Computed values

formula & symmetry & theory & calculated energy gap [eV] \\
\hline
GaV3O9 & C2/c, monoclinic & hybrid DFT (HSE06) & 3.95 \\